Calculated properties

clean Ir(111), surface Ir atom (bonded to 9 Ir, and to N of the adsorbate; 0.1 Å above the adsorbate-free surface's top heavy atom; one of 2 alike) beside the adsorbed product of the step NH3 → NH2* + H* (NH3 dissociates at a bond to H), adsorption density 0.98 nm⁻² | r2SCAN+rVV10 (remark: the product may have lower forms) | minimum bond distance r_min(Ir–Ir): 2.67 angstrom | longest Ir–Ir bond length: 2.78 angstrom | bond length between surface Ir and adsorbate N: 2.09 angstrom